Ni2InSb [Fm-3m] | DFT (PBE) | minimum optical phonon frequency ω_min at the Γ point (imaginary modes negative) 83.98 1/cm
MoMnCdAl9 [P-6m2] | PET-OMat-S (machine-learned potential) | minimum optical phonon frequency ω_min at the Γ point (imaginary modes negative) -69.34 1/cm